First-principles data

crystal; space group; functional; remark; energy of mixing ΔE_mix (reference states: Ge3N4 and Si3N4, both in space group Fd-3m) [meV atom⁻¹]
rhombohedral SiGe5N8; R-3m, no. 166; rSCAN; doubtful: it includes the strain energy of another functional's geometry; 2.165